DFT results

| crystal | system | method | remark | E_t − E_v (+2/+1), a-In2O3 [eV] |
|---|---|---|---|---|
| single oxygen vacancy flanked by 2 N that substitute for 2 O, near the interface of amorphous HfO2 on amorphous In2O3 | within non-crystalline In2O3, 1.3 Å from interface no. 1 | HISS | one site in one model; one charge is only metastable; the glass itself may hold the carrier; the same calculation in HSE06 missed its lab check | 3.09 |